Computed values

## Ni₄PdFe₄Mn (space group #99)
OFR2 results
density of states within about 0.4 eV of the Fermi level: 0.726 states/eV per atom
spin polarisation near the Fermi level: -41.18 %
largest spin moment on one atom: 3.491 μB